Formula  Symmetry  Case  Method  Remark  ΔHf [eV/atom]
TaGaF3  Pm-3m  -  DFT-r2SCAN  doubtful: a missing or small moment may come from starting with too little spin, or none  -1.55
ordered SnS0.5Se1.5  C2/m, No. 12  ordered C2/m structure with 46% unlike-atom pairs  rVV10  -  -0.24
MnFe4Pt15  P4/mmm, No. 123  -  SOGGA  doubtful: it includes the strain energy of another functional's geometry  -0.19
Nb3Ni2Si3Ge  Cm, No. 8  -  r²SCAN+rVV10  -  -0.52
ordered YSc0.5Al0.5N2  Pmmm, No. 47  -  vdW-DF-C09  doubtful: it includes the strain energy of another functional's geometry  -1.90
In3AlO  Pm-3m, No. 221  -  RPA@r²SCAN  doubtful: it includes the strain energy of another functional's geometry  -0.13
TiSnVS6  P-31c, No. 163  -  DFT (LDA)  doubtful: it includes the strain energy of another functional's geometry  -0.98
Pb3Hg2S3Te2  I-4m2, No. 119  -  DFT-PBEsol  -  -0.16
Cr4Zn2CAs  P-3m1, No. 164  -  DFT (LDA)  doubtful: it includes the strain energy of another functional's geometry  0.13
Ta8Pb  I4/mmm  -  PET-OMat-S (machine-learned potential)  -  0.12
SrCaNb2O6  P4/mmm  -  DFT-r2SCAN  -  -3.08
Ba4PtAg  C2/m, No. 12  -  DFT-HSE06  -  -0.43
Mn5In2Al  I4/mmm, No. 139  -  DFT-PBEsol  -  0.15
NaGaSSe  P3m1  -  rev-vdW-DF2  -  -0.20
Ru2Te  P63/mmc  -  DFT-r2SCAN  -  0.38
NaCaLaBr6  P3  -  vdW-DF2  doubtful: it includes the strain energy of another functional's geometry  -2.22